DFT results

Rh3Te2 [Cmcm], r2SCAN structure, axes a < c < b by PBEsol + Boltzmann transport with a constant mean free path (remark: not checked against measurements) => transverse ordinary magnetoresistance Δρ/ρ0 (three-axis mean, B × mean free path = 100 T·nm) 2.8 %, transverse ordinary magnetoresistance Δρ/ρ0 (three-axis mean, B × mean free path = 1000 T·nm) 50 %, relative resistivity change from orbital motion in a longitudinal magnetic field, averaged over three axes at Bℓ = 100 T nm 1.4 %, relative resistivity change from orbital motion in a longitudinal magnetic field, averaged over three axes at Bℓ = 1000 T nm 20 %
cubic Laves phase LuIr₂, r2SCAN structure by HSE06 + Boltzmann transport with a constant mean free path (remark: not checked against measurements) => transverse ordinary magnetoresistance Δρ/ρ0 (three-axis mean, B × mean free path = 100 T·nm) 4.8 %, transverse ordinary magnetoresistance Δρ/ρ0 (three-axis mean, B × mean free path = 1000 T·nm) 87 %, relative resistivity change from orbital motion in a longitudinal magnetic field, averaged over three axes at Bℓ = 100 T nm 1.4 %, relative resistivity change from orbital motion in a longitudinal magnetic field, averaged over three axes at Bℓ = 1000 T nm 21 %
TlCu₂S₂ [I4/mmm], r2SCAN structure by r2SCAN + spin-orbit coupling + Boltzmann transport with a constant mean free path (remark: not checked against measurements) => transverse ordinary magnetoresistance Δρ/ρ0 (three-axis mean, B × mean free path = 100 T·nm) 0.86 %, transverse ordinary magnetoresistance Δρ/ρ0 (three-axis mean, B × mean free path = 1000 T·nm) 37 %, relative resistivity change from orbital motion in a longitudinal magnetic field, averaged over three axes at Bℓ = 100 T nm 0.43 %, relative resistivity change from orbital motion in a longitudinal magnetic field, averaged over three axes at Bℓ = 1000 T nm 16 %
YPdIn [P6̄2m], r2SCAN structure by r2SCAN + spin-orbit coupling + Boltzmann transport with a constant mean free path (remark: not checked against measurements) => transverse ordinary magnetoresistance Δρ/ρ0 (three-axis mean, B × mean free path = 100 T·nm) 3.0 %, transverse ordinary magnetoresistance Δρ/ρ0 (three-axis mean, B × mean free path = 1000 T·nm) 59 %, relative resistivity change from orbital motion in a longitudinal magnetic field, averaged over three axes at Bℓ = 100 T nm 1.2 %, relative resistivity change from orbital motion in a longitudinal magnetic field, averaged over three axes at Bℓ = 1000 T nm 20 %
MgZn2-type ZrRe₂, r2SCAN structure by PBEsol + Boltzmann transport with a constant mean free path (remark: not checked against measurements) => transverse ordinary magnetoresistance Δρ/ρ0 (three-axis mean, B × mean free path = 100 T·nm) 1.1 %, transverse ordinary magnetoresistance Δρ/ρ0 (three-axis mean, B × mean free path = 1000 T·nm) 34 %, relative resistivity change from orbital motion in a longitudinal magnetic field, averaged over three axes at Bℓ = 100 T nm 0.35 %, relative resistivity change from orbital motion in a longitudinal magnetic field, averaged over three axes at Bℓ = 1000 T nm 7.4 %
RhSn2 [I4/mcm], r2SCAN structure by r2SCAN + spin-orbit coupling + Boltzmann transport with a constant mean free path (remark: not checked against measurements) => transverse ordinary magnetoresistance Δρ/ρ0 (three-axis mean, B × mean free path = 100 T·nm) 2.0 %, transverse ordinary magnetoresistance Δρ/ρ0 (three-axis mean, B × mean free path = 1000 T·nm) 51 %, relative resistivity change from orbital motion in a longitudinal magnetic field, averaged over three axes at Bℓ = 100 T nm 1.1 %, relative resistivity change from orbital motion in a longitudinal magnetic field, averaged over three axes at Bℓ = 1000 T nm 18 %
MoNiP [P6̄2m], r2SCAN structure by HSE06 + Boltzmann transport with a constant mean free path (remark: not checked against measurements) => transverse ordinary magnetoresistance Δρ/ρ0 (three-axis mean, B × mean free path = 100 T·nm) 0.63 %, transverse ordinary magnetoresistance Δρ/ρ0 (three-axis mean, B × mean free path = 1000 T·nm) 19 %, relative resistivity change from orbital motion in a longitudinal magnetic field, averaged over three axes at Bℓ = 100 T nm 0.26 %, relative resistivity change from orbital motion in a longitudinal magnetic field, averaged over three axes at Bℓ = 1000 T nm 5.9 %
CaPtIn₂ [Cmcm], r2SCAN structure, axes a < c < b by LAK + Boltzmann transport with a constant mean free path (remark: not checked against measurements) => transverse ordinary magnetoresistance Δρ/ρ0 (three-axis mean, B × mean free path = 100 T·nm) 2.2 %, transverse ordinary magnetoresistance Δρ/ρ0 (three-axis mean, B × mean free path = 1000 T·nm) 49 %, relative resistivity change from orbital motion in a longitudinal magnetic field, averaged over three axes at Bℓ = 100 T nm 0.93 %, relative resistivity change from orbital motion in a longitudinal magnetic field, averaged over three axes at Bℓ = 1000 T nm 21 %
Na₂PdH₂ [I4/mmm], r2SCAN structure by HSE06 + Boltzmann transport with a constant mean free path (remark: not checked against measurements) => transverse ordinary magnetoresistance Δρ/ρ0 (three-axis mean, B × mean free path = 100 T·nm) 2.7 %, transverse ordinary magnetoresistance Δρ/ρ0 (three-axis mean, B × mean free path = 1000 T·nm) 130 %, relative resistivity change from orbital motion in a longitudinal magnetic field, averaged over three axes at Bℓ = 100 T nm 1.1 %, relative resistivity change from orbital motion in a longitudinal magnetic field, averaged over three axes at Bℓ = 1000 T nm 11 %
Y₂Ru₃Ge₅ [Ibam], r2SCAN structure, axes c < a < b by PBEsol + Boltzmann transport with a constant mean free path (remark: not checked against measurements) => transverse ordinary magnetoresistance Δρ/ρ0 (three-axis mean, B × mean free path = 100 T·nm) 7.1 %, transverse ordinary magnetoresistance Δρ/ρ0 (three-axis mean, B × mean free path = 1000 T·nm) 160 %, relative resistivity change from orbital motion in a longitudinal magnetic field, averaged over three axes at Bℓ = 100 T nm 3.2 %, relative resistivity change from orbital motion in a longitudinal magnetic field, averaged over three axes at Bℓ = 1000 T nm 29 %
Lu₂CoGa₈ [P4/mmm], r2SCAN structure by r2SCAN + Boltzmann transport with a constant mean free path (remark: not checked against measurements) => transverse ordinary magnetoresistance Δρ/ρ0 (three-axis mean, B × mean free path = 100 T·nm) 2.6 %, transverse ordinary magnetoresistance Δρ/ρ0 (three-axis mean, B × mean free path = 1000 T·nm) 54 %, relative resistivity change from orbital motion in a longitudinal magnetic field, averaged over three axes at Bℓ = 100 T nm 1.2 %, relative resistivity change from orbital motion in a longitudinal magnetic field, averaged over three axes at Bℓ = 1000 T nm 14 %
Li₂AgAl [F4̄3m], r2SCAN structure by r2SCAN + spin-orbit coupling + Boltzmann transport with a constant mean free path (remark: not checked against measurements) => transverse ordinary magnetoresistance Δρ/ρ0 (three-axis mean, B × mean free path = 100 T·nm) 0.47 %, transverse ordinary magnetoresistance Δρ/ρ0 (three-axis mean, B × mean free path = 1000 T·nm) 17 %, relative resistivity change from orbital motion in a longitudinal magnetic field, averaged over three axes at Bℓ = 100 T nm 0.25 %, relative resistivity change from orbital motion in a longitudinal magnetic field, averaged over three axes at Bℓ = 1000 T nm 8.7 %
Cu2Sb [P4/nmm], r2SCAN structure by r2SCAN + Boltzmann transport with a constant mean free path (remark: not checked against measurements) => transverse ordinary magnetoresistance Δρ/ρ0 (three-axis mean, B × mean free path = 100 T·nm) 1.1 %, transverse ordinary magnetoresistance Δρ/ρ0 (three-axis mean, B × mean free path = 1000 T·nm) 32 %, relative resistivity change from orbital motion in a longitudinal magnetic field, averaged over three axes at Bℓ = 100 T nm 0.45 %, relative resistivity change from orbital motion in a longitudinal magnetic field, averaged over three axes at Bℓ = 1000 T nm 12 %
ScPt₂Si [Cmcm], r2SCAN structure, axes a < c < b by HSE06 + Boltzmann transport with a constant mean free path (remark: not checked against measurements) => transverse ordinary magnetoresistance Δρ/ρ0 (three-axis mean, B × mean free path = 100 T·nm) 0.69 %, transverse ordinary magnetoresistance Δρ/ρ0 (three-axis mean, B × mean free path = 1000 T·nm) 25 %, relative resistivity change from orbital motion in a longitudinal magnetic field, averaged over three axes at Bℓ = 100 T nm 0.25 %, relative resistivity change from orbital motion in a longitudinal magnetic field, averaged over three axes at Bℓ = 1000 T nm 6.6 %
ScCd₃ [P6₃/mmc], r2SCAN structure by LAK + Boltzmann transport with a constant mean free path (remark: not checked against measurements) => transverse ordinary magnetoresistance Δρ/ρ0 (three-axis mean, B × mean free path = 100 T·nm) 1.7 %, transverse ordinary magnetoresistance Δρ/ρ0 (three-axis mean, B × mean free path = 1000 T·nm) 57 %, relative resistivity change from orbital motion in a longitudinal magnetic field, averaged over three axes at Bℓ = 100 T nm 0.57 %, relative resistivity change from orbital motion in a longitudinal magnetic field, averaged over three axes at Bℓ = 1000 T nm 14 %
beta-TiCu₃, r2SCAN structure, axes a < c < b by LAK + Boltzmann transport with a constant mean free path (remark: not checked against measurements) => transverse ordinary magnetoresistance Δρ/ρ0 (three-axis mean, B × mean free path = 100 T·nm) 1.3 %, transverse ordinary magnetoresistance Δρ/ρ0 (three-axis mean, B × mean free path = 1000 T·nm) 28 %, relative resistivity change from orbital motion in a longitudinal magnetic field, averaged over three axes at Bℓ = 100 T nm 0.73 %, relative resistivity change from orbital motion in a longitudinal magnetic field, averaged over three axes at Bℓ = 1000 T nm 12 %